Simulation summary

amorphous SiO2 with 4.1 OH/nm², band of the symmetric C-H stretch of CH2 bonded to two C (mixed with the symmetric C-H stretch of CH3 bonded to C; one mode per cell) at the reacting site after the step O-H* + O-Si(nPr)Cl2* → (O)2Si(nPr)Cl* + HCl (earlier: Si(nPr)Cl3 binds at O-H and loses Cl as HCl), cell covering 1.5 square nanometres by r2SCAN+rVV10 (remark: one small patch, and a learned potential made the glass; the product may have lower forms) => mean length of the stretching bonds 1.095 Å, Cartesian force constant between the bond's two atoms (along the bond) 29.1 eV/Å², share of the named motion in the band 74 %